Compound & Space group & Method & V/N [Å³/atom] \\
\hline
AlIr2SiSr2 & P4mm & DFT (r2SCAN) & 23.7 \\
GaMnNi14 & Amm2 & DFT (r2SCAN) & 10.9 \\
BaCuO5Pu & C2/c & DFT (r2SCAN) & 15.7 \\
C16H20Cl2CuN4O10 & P-1 & r²SCAN+rVV10 & 9.3 \\
Ag3Mo3O9(AsO4) & P-1 & DFT (r2SCAN) & 13.4 \\
La2PtSn2 & C2/m & DFT (r2SCAN) & 27.5 \\
TlMnTeO6 & P312 & DFT (r2SCAN) & 13.0 \\
IrZn & P-6m2 & DFT (r2SCAN) & 13.8 \\
IrPtZn2 & P4/mmm & DFT (r2SCAN) & 13.8 \\
CsZnMnF6 & Imma & r²SCAN+U & 15.7 \\
CuTi4Zn3 & P4/mmm & DFT (r2SCAN) & 15.1 \\
AgNi2VS4 & P-42m & DFT (r2SCAN) & 20.7 \\
La4AsPS2 & P2/m & r²SCAN+rVV10 & 26.9 \\
AgMg2Pt & Fm-3m & DFT (r2SCAN) & 16.6 \\
As4Ga2MgSi & I-42m & DFT (r2SCAN) & 23.1 \\
NNaOTh & R-3m & DFT (r2SCAN) & 15.4 \\